DD-RSH-CAM gives an interstitial cobalt atom in zirconia (space group P42/nmc, tetragonal) a distance from the Co atom to its nearest neighbour, O (charge -1) of 2.06 Å.